With DFT (r2SCAN), we obtain for the (010) facet of Nb3CN2 (Amm2, orthorhombic) (9.1-Å-thick slab) a mean distance to the nearest neighbour of 2.049 Å, a distance between the film's outermost nuclei of 8.169 Å and a shortest distance between two atoms of 1.978 Å. Calculations on the (11-20) surface of Ge3SSeTe (P3m1) (9.9 Å film) with DFT-PBEsol yield a mean distance to the nearest neighbour of 2.510 Å, a distance between the film's outermost nuclei of 8.200 Å and a shortest distance between two atoms of 2.281 Å.